First-principles data

## the gas-phase dissociative ionization e⁻ + InF3 → InF2⁺ + F + 2 e⁻
ωB97M-V//ωB97X-D3(BJ) results
remark: not checked against measurements
thermochemical reaction threshold ΔE(0 K): 13.34 eV